formula & symmetry & system & functional & remark & result & experimental value \\
\hline
In$_{4}$N$_{3}$P & P$\bar{4}$3m, cubic & - & GGA-PBEsol & - & arithmetic mean of the Voigt and Reuss shear moduli 41.78 GPa; polycrystalline Young's modulus (Hill) 111.2 GPa; C11 144.6 GPa; C12 92.50 GPa; C44 57.35 GPa; polycrystalline Poisson's ratio ν (Hill average) 0.331 & - \\
B2 CoFe & - & uniaxially strained by +3% along [111] & WC & - & electronic DOS in a window of about ±0.2 eV centered on the Fermi energy 0.751 states/eV per atom; average v$_{F}$ 3.727 10⁵ m/s; spin polarisation in the vicinity of the Fermi level -58.77 %; maximum site-projected spin moment 2.742 μB & unstrained CoFe (CuZn type, Pm-3m): ordered moment 3 μB (for Fe, ordered state) \\
BaCu$_{2}$PAs & I4mm, tetragonal & - & GGA-PBEsol & - & a-axis length 4.087 angstrom; lattice parameter c 11.56 angstrom; D$_{calc}$ 6.369 g/cm^3; ⟨d$_{NN}$⟩ 2.556 angstrom & - \\
AuCu$_{5}$Sn$_{4}$Bi$_{2}$ & Cm, monoclinic & biaxially strained by -1.5% in the (001) plane & PET-OMAD-S (machine-learned potential) & - & E(ε) − E(0) 3.720 meV/atom; ⟨σ$_{∥}$⟩ (tension positive) -1.999 GPa & - \\
Ho$_{9}$Cr$_{4}$Pd & P6$_{3}$/mmc, hexagonal & - & GGA-PBE & - & V/N 24.2 Å³/atom & - \\
Mo2CoS4 & C2/m & -2.25% biaxial strain in the (010) plane & GFN1-xTB (tight binding) & - & calculated band-gap energy 0.00 eV & - \\
KNaNb2O6 & R3 & - & WC & - & calculated band-gap energy 2.37 eV & - \\
YFe$_{2}$B$_{2}$ & I4/mmm, tetragonal & -4.5% biaxial strain parallel to (100), zero out-of-plane strain & GGA-PBE & - & electronic DOS in a window of about ±0.2 eV centered on the Fermi energy 0.755 states/eV per atom; spin polarisation in the vicinity of the Fermi level -40.02 %; maximum site-projected spin moment 0.798 μB; E(ε) − E(0) 49.80 meV/atom; ⟨σ$_{∥}$⟩ (tension positive) -14.88 GPa & - \\
ordered In$_{1.5}$Al$_{0.5}$O$_{3}$ & Cm, monoclinic & - & LDA & - & calculated minimum direct band gap 0.844 eV & - \\
O3-NaCrO2 & R-3m & - & LDA (VWN) & - & maximum site-projected spin moment 2.614 μB & - \\
Sc2YAlN4 & Cm & on the lattice of Sc2InAlN4 & GGA-PBE & doubtful: the gap is so narrow that the bands may be inverted & electron effective mass m* 0.26 m_e & - \\
Ba$_{2}$NiCdC$_{6}$ & Fm$\bar{3}$m, cubic & - & MACE-MPA-0 (machine-learned potential) & - & V/N 16.4 Å³/atom & - \\